OsAl (Pm-3m), free-standing 1.82 nm thick (111) film, 21 atomic planes, both outermost planes Al, [1-21] transport at 300 K
functional: PBEsol + non-self-consistent spin-orbit coupling on rescaled r²SCAN geometries
remark: not checked against measurements
ballistic Landauer conductance per width: 17.3 G₀/nm
ballistic conductance per unit area: 0.737 ×10¹⁵ S/m²
(G_bal/A)/(G_bal/A)_bulk: 0.591
(σ/τ)/(σ/τ)_bulk at equal constant τ: 0.332

CoSi (P213), free-standing 1.86 nm thick (110) film, 36 atomic planes, top and bottom surfaces Si-terminated, each truncated 0.58 Å outside the adjacent Co/Si plane, at 300 K with current in the [1-10] direction
functional: DFT-r2SCAN
remark: not checked against measurements; magnetic here, unlike the bulk, perhaps spuriously; functionals differ widely on its moments
ballistic conductance per width G/W at -0.2 eV relative to the Fermi level: 5.68 G₀/nm
ballistic conductance per width G/W at -0.1 eV relative to the Fermi level: 3.69 G₀/nm
ballistic conductance per width G/W at +0.1 eV relative to the Fermi level: 3.38 G₀/nm
ballistic conductance per width G/W at +0.2 eV relative to the Fermi level: 4.12 G₀/nm

ZrSi2 (Cmcm), free-standing 1.91 nm thick (110) film, [001] transport at 300 K, 32-atomic-layer slab with two Si-terminated surfaces, each cleaved 0.37 Å above the underlying Si layer
functional: DFT-r2SCAN
remark: not checked against measurements
ballistic conductance per width G/W at -0.2 eV relative to the Fermi level: 5.44 G₀/nm
ballistic conductance per width G/W at -0.1 eV relative to the Fermi level: 5.91 G₀/nm
ballistic conductance per width G/W at +0.1 eV relative to the Fermi level: 5.30 G₀/nm
ballistic conductance per width G/W at +0.2 eV relative to the Fermi level: 5.49 G₀/nm

Au (Fm-3m), free-standing 5 nm thick (111) film, 21 atomic layers, 300 K, current along [10-1]
functional: PBEsol + non-self-consistent spin-orbit coupling on rescaled r²SCAN geometries
remark: not checked against measurements
ballistic conductance per width G/W at -0.2 eV relative to the Fermi level: 56.6 G₀/nm
ballistic conductance per width G/W at -0.1 eV relative to the Fermi level: 57.2 G₀/nm
ballistic conductance per width G/W at +0.1 eV relative to the Fermi level: 58.3 G₀/nm
ballistic conductance per width G/W at +0.2 eV relative to the Fermi level: 58.6 G₀/nm